| crystal | system | method | remark | harmonic wavenumber [cm-1] |
|---|---|---|---|---|
| α-cristobalite SiO2(101) slab bearing 4.9 single silanols (≡Si-OH) per square nanometer of surface | band of the bend of OH bonded to Si (the higher in wavenumber of 2 such; one mode per cell) at the reacting site before the step O-Ru(C5H5)* + HCOOH → O-Ru(O2CH)* + CpH (earlier: RuCp2 binds at O-H and loses Cp as CpH), 1.6 nm² cell | r²SCAN+rVV10 | such values missed their lab check in r2SCAN+rVV10 | 1047 |